Calculations on In substituting for Zn in MgSc4ZnO8 [R3m] (1 in 4) with GAM (remark: doubtful: it includes the strain energy of another functional's geometry) yield a ΔE_sub of 1.54 eV.
Calculations on sodium incorporated on the zirconium sublattice in HfZrAsP [P6_3mc] (1 out of 8) with HSE06 (remark: doubtful) yield a ΔE_sub of 2.88 eV.
Calculations on yttrium incorporated on the uranium sublattice in UReB3 [P6_3/mmc] (1 out of 6) with PET-OMat-S (machine-learned potential) yield a ΔE_sub of 0.43 eV.
With HSE06, we obtain for lithium incorporated on the copper sublattice in SrCu2Si2 [I4/mmm] (1 out of 10) a ΔE_sub of 0.08 eV.
With MS1, we obtain for selenium incorporated on the phosphorus sublattice in CdGePAs [Cc] (1 out of 8) (remark: doubtful: it includes the strain energy of another functional's geometry) a ΔE_sub of 0.36 eV.
Calculations on Sr substituting for K in KNa4I5 [Immm] (1 in 5) with HSE06 (remark: doubtful) yield a ΔE_sub of 1.18 eV.
With PBEsol, we obtain for indium incorporated on the tantalum sublattice in Ba2TaNbO6 [Fm-3m] (1 out of 4) (remark: doubtful) a ΔE_sub of 3.43 eV.
With r²SCAN, we obtain for lithium incorporated on the tantalum sublattice in TaCo2 [Fd-3m] (1 out of 8) (remark: doubtful: it includes the strain energy of another functional's geometry) a ΔE_sub of 0.80 eV.
Calculations on phosphorus incorporated on the nitrogen sublattice in Ti2RhN [R-3m] (1 out of 7) with PET-OMat-S (machine-learned potential) yield a ΔE_sub of 3.39 eV.
Calculations on antimony incorporated on the tellurium sublattice (site 4 of 7) in Cd2Hg4ZnTe7 [Cm] (1 out of 21) with SG4 yield a ΔE_sub of 1.47 eV.
With PET-OMAD-S (machine-learned potential), we obtain for arsenic incorporated on the germanium sublattice (site 2 of 3) in Nb2W2Ge3Si5 [Pmm2] (1 out of 6) a ΔE_sub of -0.13 eV.
Calculations on gold incorporated on the palladium sublattice (site 2 of 2) in Ti3Pd4Ag [Pmma] (1 out of 16) with PBEsol yield a ΔE_sub of 0.33 eV.
With r2SCAN+rVV10+SOC, we obtain for sulfur incorporated on the selenium sublattice (next to 1 In) in YInSe3 [R3m] (1 out of 21) (remark: doubtful: it includes the strain energy of another functional's geometry) a ΔE_sub of -0.39 eV.
With HSE06, we obtain for tin incorporated on the vanadium sublattice in Cu3Au-type VIr3 (1 out of 8) (remark: doubtful: it includes the strain energy of another functional's geometry) a ΔE_sub of 1.53 eV.
Calculations on Au substituting for Hg (10-fold site) in Ba3Hg10In [C2/m] (1 in 20) with PET-OMAD-S (machine-learned potential) yield a ΔE_sub of -0.09 eV.
Calculations on arsenic incorporated on the selenium sublattice (next to 1 Bi and 5 Sb) in Bi2Sb4Se3Te6 [P1] (1 out of 6) with optPBE-vdW (remark: doubtful: it includes the strain energy of another functional's geometry) yield a ΔE_sub of 1.19 eV.